Simulation summary

Compound & Method & d(Ga-H) to the leaving ligand in the reactant [angstrom] & Total Mayer-Wiberg bond order to the leaving ligand & Relaxed bond force constant k$_{relaxed}$ for the bond that dissociates [N/m] & Total Bader charge of the departing ligand in the reactant complex [e] & Electronic dissociation energy to frozen fragments [kJ mol⁻¹] \\
\hline
the gas-phase reaction GaH2Et → GaHEt + H & PBE0-D3(BJ) & 1.562 & 0.93 & 219 & -0.41 & 338 \\
gas-phase reaction GaHCl2 → GaCl2 + H & PBE0-D3(BJ) & 1.528 & 0.89 & 253 & -0.30 & 326 \\
the gas-phase reaction GaH2Me → GaHMe + H & PBE0-D3(BJ) & 1.560 & 0.94 & 221 & -0.41 & 341 \\